First-principles data

CdSe₂Zn (R3m), -1% isotropic strain within the (0001) plane; DFT (LDA); strain along the (0001) plane normal: 0.778 %